{"compound": "organosilicate glass (SiCOH) with one methyl group to three Si (modelled as Si30C10O55H30)", "system": "reaction Si-O + HCl → Si-Cl + H-O of one molecule with one Si-O bond, at one 1.65 Å bond picked for a low transition state, with the attacked Si bonded to 3 O and 1 C, and the leaving O to 2 Si at an angle of 122° to the bond", "method": "r2SCAN+rVV10", "remark": "not checked against measurements; the glass is a bond-switching model", "energy of the molecule beside the bond before it reacts (relative to the free gas and the empty glass) [eV]": -0.40}
{"compound": "phosphosilicate glass with one P to eight Si (modelled as Si32P4O74)", "system": "reaction P-O + HCl → P-Cl + H-O of one molecule with one P-O bond, at one 1.6 Å bond picked for a low transition state, with the attacked P bonded to 4 O, and the leaving O to 2 P at an angle of 133° to the bond", "method": "r2SCAN+rVV10", "remark": "not checked against measurements; the glass is a bond-switching model", "energy of the molecule beside the bond before it reacts (relative to the free gas and the empty glass) [eV]": -0.34}
{"compound": "porous OSG low-k dielectric (SiCOH) with Si:CH3 = 3:2 (represented by Si₂₇C₁₈O₄₅H₅₄)", "system": "reaction Si-CH3 + HF → Si-F + CH4 of one molecule with one Si-CH3 bond, at one 1.84 Å bond picked for a low transition state, with the attacked Si bonded to O at 1.62, O at 1.62, O at 1.63 and C at 1.84 Å, and the leaving C to H at 1.09, H at 1.10, H at 1.10 and Si at 1.84 Å at angles of 110°, 111° and 111° to the bond", "method": "PBE0-D3(BJ) on r2SCAN+rVV10 geometries", "remark": "not checked against measurements; the glass is a bond-switching model", "energy of the molecule beside the bond before it reacts (relative to the free gas and the empty glass) [eV]": -0.39}
{"compound": "Si₂N₂O in non-crystalline form", "system": "reaction Si-N + NH3 → Si-NH2 + H-N of one molecule with one Si-N bond, single bond of length 1.76 Å chosen for a low saddle-point energy, nearest neighbours 2 O and 2 N for the attacked Si and 3 Si for the leaving N, angles to the bond at the latter 116° and 130°", "method": "r2SCAN+rVV10", "remark": "not checked against measurements; a learned potential made the glass", "energy of the molecule beside the bond before it reacts (relative to the free gas and the empty glass) [eV]": -0.17}
{"compound": "amorphous SiBCN with 8% H (modelled as Si28B24N54C8H10)", "system": "reaction B-N + NH3 → B-NH2 + H-N of one molecule with one B-N bond, at one 1.44 Å bond picked as typical, with the attacked B bonded to 2 N and 1 C, and the leaving N to 2 B and 1 Si at angles of 98° and 129° to the bond", "method": "r2SCAN+rVV10", "remark": "not checked against measurements; the glass is a bond-switching model; this glass's gap and easiest reactions may be those of defects", "energy of the molecule beside the bond before it reacts (relative to the free gas and the empty glass) [eV]": -0.33}
{"compound": "SiO₂ in non-crystalline form", "system": "reaction Si-O + H2S → Si-SH + H-O of one molecule with one Si-O bond, one bond chosen as representative, 1.62 Å long, coordination 4 O at the attacked Si and 2 Si at the leaving O, angle at that O 142°", "method": "r2SCAN+rVV10", "remark": "not checked against measurements; a learned potential made the glass", "energy of the molecule beside the bond before it reacts (relative to the free gas and the empty glass) [eV]": -0.35}
{"compound": "amorphous Si₄₀O₇₀ cell representing SiOₓ at x = 1.75", "system": "reaction Si-O + HF → Si-F + H-O of one molecule with one Si-O bond, one bond chosen as representative, 1.62 Å long, coordination 4 O at the attacked Si and 2 Si at the leaving O, angle at that O 135°", "method": "PBE0-D3(BJ) on r2SCAN+rVV10 geometries", "remark": "not checked against measurements; the glass is a bond-switching model", "energy of the molecule beside the bond before it reacts (relative to the free gas and the empty glass) [eV]": -0.39}
{"compound": "CH₂-bridged OSG (SiCOH) with CH₂ at 25% of the bridging sites (modeled as Si₃₂C₁₆O₄₈H₃₂)", "system": "reaction Si-C + H2 → Si-H + H-C of one molecule with one Si-C bond, scissile bond of 1.88 Å chosen to give a low-energy transition structure, attacked Si center bearing 1 O and 3 C, departing C bearing 2 H and 2 Si, angled 107°, 108° and 117° from that bond", "method": "r2SCAN on r2SCAN+rVV10 geometries", "remark": "not checked against measurements; the glass is a bond-switching model", "energy of the molecule beside the bond before it reacts (relative to the free gas and the empty glass) [eV]": 0.09}
{"compound": "hydrogenated amorphous silicon carbonitride (a-SiCN:H, 39 at.% H, Si₃₆N₂₂C₂₈H₅₄ cell)", "system": "reaction Si-CH3 + HF → Si-F + CH4 of one molecule with one Si-CH3 bond, scissile bond of 1.86 Å chosen to give a low-energy transition structure, attacked Si center bearing 2 N and 2 C, departing C bearing 3 H and 1 Si, angled 110°, 111° and 112° from that bond", "method": "rev-vdW-DF2 on r2SCAN+rVV10 geometries", "remark": "not checked against measurements; the glass is a bond-switching model", "energy of the molecule beside the bond before it reacts (relative to the free gas and the empty glass) [eV]": -0.20}
{"compound": "a-SiC:H (42 at.% H, Si₄₀C₄₄H₆₀)", "system": "reaction Si-H + NH3 → Si-NH2 + H2 of one molecule with one Si-H bond, at one 1.49 Å bond picked as typical, with the attacked Si bonded to 1 H, 2 C and 1 Si, and the leaving H to 1 Si", "method": "rev-vdW-DF2 on r2SCAN+rVV10 geometries", "remark": "not checked against measurements; the glass is a bond-switching model", "energy of the molecule beside the bond before it reacts (relative to the free gas and the empty glass) [eV]": -0.04}
{"compound": "amorphous Si₄₄O₆₆ cell representing SiOₓ at x = 1.5", "system": "reaction Si-Si + H2O → Si-OH + H-Si of one molecule with one Si-Si bond, scission of a representative 2.33 Å Si–Si bond, attacked end attached to 3 O and 1 Si, leaving end to 1 O and 3 Si at 104°, 108° and 114° relative to the scissile bond", "method": "rev-vdW-DF2 on r2SCAN+rVV10 geometries", "remark": "not checked against measurements; the glass is a bond-switching model", "energy of the molecule beside the bond before it reacts (relative to the free gas and the empty glass) [eV]": -0.33}
{"compound": "silicon-rich hydrogenated amorphous silicon nitride (SiN:H) with 13% H (modelled as Si52N56H16)", "system": "reaction Si-Si + HF → Si-F + H-Si of one molecule with one Si-Si bond, at one 2.34 Å bond picked as typical, with the attacked Si bonded to 3 N and 1 Si, and the leaving Si to 3 N and 1 Si at angles of 94°, 101° and 129° to the bond", "method": "r2SCAN on r2SCAN+rVV10 geometries", "remark": "not checked against measurements; the glass is a bond-switching model", "energy of the molecule beside the bond before it reacts (relative to the free gas and the empty glass) [eV]": -0.17}
{"compound": "BPSG (Si₂₈B₆P₄O₇₅ model, Si:B:P = 14:3:2)", "system": "reaction Si-O + H2O → Si-OH + H-O of one molecule with one Si-O bond, single reaction site picked for a low TS: breaking bond 1.62 Å, first shell of attacked Si 4 O, first shell of leaving O 2 Si, angle at leaving atom 144°", "method": "r2SCAN+rVV10", "remark": "not checked against measurements; the glass is a bond-switching model", "energy of the molecule beside the bond before it reacts (relative to the free gas and the empty glass) [eV]": -0.48}
{"compound": "fluorosilicate glass (SiOF) with 7% F (modelled as Si36F8O68)", "system": "reaction Si-F + NH3 → Si-NH2 + HF of one molecule with one Si-F bond, at one 1.58 Å bond picked for a low product, with the attacked Si bonded to 1 F and 3 O, and the leaving F to 1 Si", "method": "PBE0-D3(BJ) on r2SCAN+rVV10 geometries", "remark": "not checked against measurements; the glass is a bond-switching model", "energy of the molecule beside the bond before it reacts (relative to the free gas and the empty glass) [eV]": -0.31}
{"compound": "organosilicate glass (SiCOH) with one methyl group to each Si (modelled as Si22C22O33H66)", "system": "reaction Si-CH3 + NH3 → Si-NH2 + CH4 of one molecule with one Si-CH3 bond, at one 1.84 Å bond picked for a low transition state, with the attacked Si bonded to 3 O and 1 C, and the leaving C to 3 H and 1 Si at angles of 111°, 111° and 112° to the bond", "method": "rev-vdW-DF2 on r2SCAN+rVV10 geometries", "remark": "not checked against measurements; the glass is a bond-switching model", "energy of the molecule beside the bond before it reacts (relative to the free gas and the empty glass) [eV]": -0.25}
{"compound": "H-free amorphous silicon oxycarbide with 9 at.% C (Si₄₂C₁₀O₆₄ model)", "system": "reaction Si-C + NH3 → Si-NH2 + H-C of one molecule with one Si-C bond, scissile bond 2.05 Å, one site picked for a low-lying TS, Si reaction center bound to 2 O and 2 C, departing C bound to 4 Si at 100°, 101° and 113° from the scissile bond", "method": "rev-vdW-DF2 on r2SCAN+rVV10 geometries", "remark": "not checked against measurements; the glass is a bond-switching model", "energy of the molecule beside the bond before it reacts (relative to the free gas and the empty glass) [eV]": -0.70}
{"compound": "Si₄₀O₄₀N₁₈C₁₀H₁₄ model of amorphous SiOCN with 11 at.% hydrogen", "system": "reaction Si-C + H2 → Si-H + H-C of one molecule with one Si-C bond, at one 1.93 Å bond picked as typical, with the attacked Si bonded to 1 O, 1 N and 2 C, and the leaving C to 4 Si at angles of 102°, 107° and 113° to the bond", "method": "r2SCAN+rVV10", "remark": "not checked against measurements; the glass is a bond-switching model", "energy of the molecule beside the bond before it reacts (relative to the free gas and the empty glass) [eV]": 1.80}
{"compound": "HfSiO₄ in non-crystalline form", "system": "reaction Hf-O + H2O → Hf-OH + H-O of one molecule with one Hf-O bond, breaking one 2.1 Å bond, chosen for its low saddle-point energy, between an attacked Hf with 5 O ligands and a leaving O linking 3 Hf at 97° and 108° to the bond", "method": "PBE0-D3(BJ) on r2SCAN+rVV10 geometries", "remark": "not checked against measurements; a learned potential made the glass; the search is unsure in glasses with a metal", "energy of the molecule beside the bond before it reacts (relative to the free gas and the empty glass) [eV]": -1.12}
{"compound": "a-Si:H (10% H, H₁₂Si₁₀₈ cell)", "system": "reaction Si-H + H2 → Si-H + H2 of one molecule with one Si-H bond, at one 1.5 Å bond picked for a low transition state, with the attacked Si bonded to 1 H and 3 Si, and the leaving H to 1 Si", "method": "PBE0-D3(BJ) on r2SCAN+rVV10 geometries", "remark": "not checked against measurements; a learned potential made the glass; some cells of the glass have a lower form", "energy of the molecule beside the bond before it reacts (relative to the free gas and the empty glass) [eV]": 1.10}
{"compound": "Ta₂O₅ in non-crystalline form", "system": "reaction Ta-O + H2 → Ta-H + H-O of one molecule with one Ta-O bond, attack on Ta bonded to 6 O, cleaving one typical 2.05 Å bond to O that links 3 Ta, at 108° and 124° to that bond", "method": "r2SCAN+rVV10", "remark": "not checked against measurements; a learned potential made the glass; the search is unsure in glasses with a metal", "energy of the molecule beside the bond before it reacts (relative to the free gas and the empty glass) [eV]": 0.53}